Calculations on Ti2CuH2 in I4/mmm, #139 with DFT-r2SCAN yield a Re εr at 633 nm wavelength of -1.0 and an imaginary permittivity ε″ at 633 nm of 16.
With DFT-r2SCAN, we obtain for Ca2PdZn in P21/m, #11 an atomic volume of 24.9 Å^3/atom.
With DFT-r2SCAN, we obtain for Ca2Ir3CuSn4 in P-4m2, #115 a Re εr at 633 nm wavelength of -6.8 and an imaginary permittivity ε″ at 633 nm of 9.3.
Calculations on ZrPd4Sb in Cmmm, #65 with DFT-r2SCAN yield a nearest-neighbour bond length d(Pd–Sb) of 2.79 Å and a nearest-neighbour bond length d(Zr–Pd) of 2.80 Å.
With DFT-r2SCAN, we obtain for K2HgAcF8 in P-1, #2 a net spin moment of 0.08 μB/atom.
Calculations on Sn2Se3 in Pnma, #62 with r2SCAN+rVV10 yield a number of 5s electrons per tin atom in filled states of 1.6, a mean energy of the filled tin 5s states measured from the valence band edge of -6.41 eV, a number of 5p electrons per tin atom in filled states of 1.9, a number of 4p electrons per selenium atom in filled states of 4.4 and a mean energy of the filled selenium 4p states measured from the valence band edge of -2.55 eV.
Calculations on Ho2Ti3Si4 in P41212, #92 with DFT-r2SCAN yield an interband imaginary permittivity ε″ at 0.5 eV of 68, an interband imaginary permittivity ε″ at 0.75 eV of 42, an interband imaginary permittivity ε″ at 1 eV of 25, an interband imaginary permittivity ε″ at 1.25 eV of 18, an interband imaginary permittivity ε″ at 1.5 eV of 19 and an interband imaginary permittivity ε″ at 2 eV of 17.
With r2SCAN+rVV10, we obtain for K3Ce2PaSe6 in C2/m, #12 an atomic volume of 30.7 Å^3/atom.
With DFT-r2SCAN, we obtain for Ca3Pd5Ga2 in P4/mbm, #127 an avg. Bader charge (Ca) of 1.38 e, an avg. Bader charge (Pd) of -0.92 e and an avg. Bader charge (Ga) of 0.23 e.
Calculations on δ-CaTeO3 with r2SCAN+rVV10 yield an avg. Bader charge (Ca) of 1.63 e, an avg. Bader charge (Te) of 2.31 e and an avg. Bader charge (O) of -1.31 e.
Calculations on Sr2PbTiO6 in P21/c, #14 with DFT-r2SCAN yield an average atomic basin volume of strontium from Bader analysis of 16.0 Å^3, an average atomic basin volume of lead from Bader analysis of 13.1 Å^3, an average atomic basin volume of titanium from Bader analysis of 6.8 Å^3 and an average atomic basin volume of oxygen from Bader analysis of 13.4 Å^3.
Calculations on C6H18Cl2N18O4Zn in P3, #143 with r2SCAN+rVV10 yield a m*_DOS (electrons) of 5.3 m₀, an effective DOS Nc (T = 300 K) of 3.1e+20 cm⁻³, an energy difference between the first and second conduction bands of 0.06 eV, a hole effective mass mh* of 8.5 m₀, a hole DOS effective mass of 16 m₀ and an effective density of states at the valence band edge at room temperature of 1.6e+21 cm⁻³.
With DFT-r2SCAN, we obtain for the 121Sb Mössbauer spectrum of Au4GaBi2Sb in P2/m a δ(Sb) relative to InSb of -1.49 mm/s, an electric quadrupole interaction parameter eQV_zz for antimony of -2.50 mm/s, a Vzz(Sb) of 5.71 ×10²¹ V/m² and a Sb quadrupolar asymmetry parameter ηQ of 0.48.
Calculations on Rb3CuGe4 in Pmmn, #59 with DFT-r2SCAN yield a conduction-band effective mass of 0.53 m₀.
With DFT-r2SCAN, we obtain for KLuTa6Cl18 in R3, #146 an energy above the ground-state hull of 0.0 meV/atom, an atomisation energy per atom of 4.69 eV/atom, a density of 5.05 g/cm^3 and a ΔEf with SOC of -1.751 eV/atom.
Calculations on BiGaWO6 in P-31c, #163 with DFT-r2SCAN yield a bandgap pressure coefficient αP of -31.3 meV/GPa, a theoretical band-gap deformation potential dE_g/d ln V of 4.53 eV, a theoretical volume deformation potential of the minimum direct band gap of 4.46 eV and a bulk modulus of 145 GPa.